formula & symmetry & method & static dielectric constant \\
\hline
In3AlP4 & P-43m & DFT-r2SCAN & 12 \\
gamma-Ca$_{2}$SiO$_{4}$ & Pnma & DFT-r2SCAN & 8 \\
ZnNi$_{4}$O$_{5}$ & Immm & r2SCAN+U and HSE06 & 13 \\
LiGaSiO$_{4}$ & R3 & DFT-r2SCAN & 6 \\
LiPbP3O9 & P-1 & DFT-r2SCAN & 11 \\
RhTeCl & C2/m & r2SCAN and r2SCAN+rVV10 & 13 \\
AgMgCrF$_{6}$ & P$\bar{3}$1c & r2SCAN+U and HSE06 & 5 \\
Ba$_{3}$Sc$_{2}$S$_{6}$ & I4/mmm & r2SCAN and r2SCAN+rVV10 & 16 \\